Simulation summary

At the DFT (r2SCAN) level, c-hafnium(IV) nitride (+3% biaxial strain in the (110) plane, other dimensions held) shows an energy difference ΔE with respect to the unstrained lattice of 24.15 meV per atom and an average in-plane stress (tensile positive) of 10.06 GPa.
At the DFT (r2SCAN) level, Y3Sc3AsS5 in Cm shows a volume per atom of 20.0 A^3/atom.
At the optPBE-vdW level, Hg4ZnSe4Te in Imm2, orthorhombic shows a volume per atom of 31.0 A^3/atom.
According to rVV10, C14H8Se2 in P21/c has a calculated smallest direct gap of 2.272 eV.